Compound & System & Theory & Remark & Result \\
\hline
Ga vacancy near the interface of SiO$_2$ on the polar faces of GaN & depth 5.9 Å in GaN, interface 1 = Ga-polar (0001) GaN meeting SiO$_2$, 4 N nearest neighbours & TASK & one site in one model; the defect moves or rebonds away from this site; a broken-symmetry spin state; the same calculation in HSE06 missed its lab check & effective electron correlation energy, U_eff, of the defect in charge state +1 0.48 eV \\
substitutional In on the P site near the In-terminated InP(001) surface covered with Al$_2$O$_3$ & 7.8 Å into the InP from interface 2, the lower cation-terminated (001) face of InP against Al2O3, at a site bonded to 4 In & HISS & one site in one model; the same calculation in HSE06 missed its lab check & effective electron correlation energy, U_eff, of the defect in charge state +1 0.32 eV; effective electron correlation energy, U_eff, of the defect in charge state 0 0.38 eV; effective electron correlation energy, U_eff, of the defect in charge state -1 0.44 eV \\
interstitial H near the interface of amorphous SiO2 on monolayer MoS2 & 0.4 Å into the monolayer MoS2 from interface 1, bonded to 1 O at charge +1, bonded to 1 S at charge -1 & TASK & one site in one model; includes a wider rearrangement of the stack; its depth differs with its charge; the same calculation in HSE06 missed its lab check & effective electron correlation energy, U_eff, of the defect in charge state 0 0.36 eV \\
a Ga vacancy near the interface of Al2O3 on In0.5Ga0.5As(110) & 9.1 Å into the In0.5Ga0.5As from interface 2, the lower (110) face of In0.5Ga0.5As against Al2O3, at a site bonded to 4 As & r2SCAN & one site in one model; the defect moves or rebonds away from this site; the same calculation in HSE06 missed its lab check & effective electron correlation energy, U_eff, of the defect in charge state +2 -0.47 eV; effective electron correlation energy, U_eff, of the defect in charge state +1 1.21 eV; effective electron correlation energy, U_eff, of the defect in charge state 0 -0.33 eV; effective electron correlation energy, U_eff, of the defect in charge state -1 -0.18 eV \\